## clean monoclinic ZrO2(-111) slab, surface O atom (bonded to 2 Zr, and to C of the adsorbate; level with the adsorbate-free surface's top heavy atom) beside intact adsorbed CF3COOH, coverage 0.75 per nm²
r2SCAN ΔSCF on r2SCAN+rVV10 geometries results
remark: its lab check passed, but had no case like this; at best metastable, as a reacted form is lower; a bond of the surface opens
O 1s BE (vs. E_vac of the adsorbate-free surface, one-point calibration to experiment): 536.84 eV
O 1s BE shift from the substrate signal: 1.69 eV
initial-state contribution to the O 1s core-level shift relative to the substrate peak: 0.87 eV
screening component of the substrate-referenced oxygen 1s binding-energy shift: 0.82 eV

## tetragonal tantalum nitride Ta4N5 in I4/m, tetragonal, Ta-site Mn, rich limits set by the pure elements or spontaneous vacancies, ignoring other compounds
PBEsol on r2SCAN geometries results
remark: not checked against measurements
defect formation energy of dissolved Mn, Ta-rich chemical potentials, bulk Mn reference: 2.57 eV
defect formation energy of dissolved Mn, N-rich chemical potentials, bulk Mn reference: -0.27 eV

## the gas-phase oxidative addition Ir(acac)(CO)2 + H2S → IrH(acac)(SH)(CO)2, acac: acetylacetonate
transition-state theory with Eckart tunneling on PW6B95-D3(BJ)//ωB97X-D3(BJ) results
remark: the same calculation in ωB97M-V missed its lab check on rates; may be far slower at low pressure
log10 k at 100 °C (high-pressure limit, k in cm³ molecule⁻¹ s⁻¹): -25.7
log10 k at 200 °C (high-pressure limit, k in cm³ molecule⁻¹ s⁻¹): -23.1
log10 k at 300 °C (high-pressure limit, k in cm³ molecule⁻¹ s⁻¹): -21.3
log10 k at 400 °C (high-pressure limit, k in cm³ molecule⁻¹ s⁻¹): -20.0

## m-hafnium(IV) oxide, O-site C next to Hf-site Ti, charge +1, spin 1/2, on the O site with 3 Hf at a mean 2.08 Å, about C1 symmetry, nucleus: O with 2 Hf at 2.01 to 2.02 Å and 1 Ti at 2.23 Å, 2.59 Å from the atom with the most spin
r2SCAN on HSE06 geometries results
remark: this charge is never the stable one; the sign means little, as η is near 1
¹⁷O quadrupolar coupling constant CQ: 0.57 MHz

## diamond (Fd-3m) with 3.12% of the C atoms replaced by Bi (5.5×10²¹ cm⁻³), periodic array of neutral dopants, at the undoped r2SCAN lattice, site symmetry -43m
r2SCAN meta-GGA results
remark: not checked against measurements
average Bi nearest-neighbor distance: 1.944 Å
off-centre displacement of bismuth: 0.00 Å
mean bond distance between the atom to be replaced and its first neighbours in the perfect host crystal: 1.541 Å

## amorphous Ga-Zn oxide (Ga:Zn = 2:1), O atom (bonded to 1 Ga and 3 Zn; 2.86 Å from the defect) at interstitial H (charge -1; as H on metal; nearest metals Zn at 1.6 Å, Ga at 1.8 Å, Ga at 2.9 Å, Zn at 3.1 Å and Zn at 3.2 Å)
HSE06 on r2SCAN geometries results
remark: such values missed their lab check; a learned potential made the glass; usually not the lowest form at this charge
oxygen-17 quadrupolar coupling C_Q: -1.65 MHz

## C_O + H near the interface of amorphous HfO2 on amorphous In3GaZn2O8, 2.5 Å into the amorphous In3GaZn2O8 from interface 1
HSE06 hybrid DFT results
remark: one site in one model; the glass itself may hold the carrier; the passivant doesn't stay bonded at the defect; includes a wider rearrangement of the stack; its depth differs with its charge; this method missed its lab check
Fermi level above the amorphous In3GaZn2O8 VBM at which charge states +7 and +5 have equal formation energy: 2.14 eV

## clean GaN(10-10), O atom (bonded to N and Ga of the surface) of adsorbed atomic O, coverage 1.01 per nm²
r2SCAN on r2SCAN+rVV10 geometries results
ground-state QTAIM charge of O: -0.74 e
Bader charge on O in the core-hole state, including the charge of the hole: -0.44 e
Bader electrons gained by the adsorbate upon core-hole creation (overestimates the charge transfer): 0.70